Computed values

Crystal & Theory & Remark & Result \\
\hline
a-B$_{27.6}$Ca$_{15.5}$O$_{56.9}$ & r2SCAN with HSE06's shift & a learned potential made the glass & calculated optical band gap E$_{g}$ from the Tauc plot 6.864 eV; real part of the refractive index at 633 nm 1.623 \\
a-GaGeSiTe (atomic ratio Ga:Ge:Si:Te = 20:28:21:31) & r2SCAN with HSE06's shift & a learned potential made the glass; this method failed a lab check: Tauc gap, between like materials & calculated optical band gap E$_{g}$ from the Tauc plot 0.674 eV \\
amorphous Ge28As23Te30Se19 & r2SCAN with HSE06's shift & a learned potential made the glass; this method failed a lab check: Tauc gap, between like materials & calculated optical band gap E$_{g}$ from the Tauc plot 0.709 eV \\
a-Si$_{19.7}$P$_{7.9}$B$_{5.3}$O$_{67.1}$ & r2SCAN with HSE06's shift & a learned potential made the glass & calculated optical band gap E$_{g}$ from the Tauc plot 7.829 eV; real part of the refractive index at 633 nm 1.485 \\